Computed values

compound  case  method  remark  zinc-67 nuclear quadrupole coupling constant (NQCC) [MHz]  Voronoi atomic spin population ρ [electrons]
zincite (ZnO)  O-site S, charge +1, spin 1/2, about C1 symmetry, nucleus: Zn with 3 O at 1.95 to 1.96 Å and 1 S at 2.26 Å, 2.26 Å from the atom with the most spin  PBEsol on HSE06 geometries  this charge is never the stable one; not fully relaxed; probably depends on the cell's size; sensitive to the k-mesh  10.4  0.007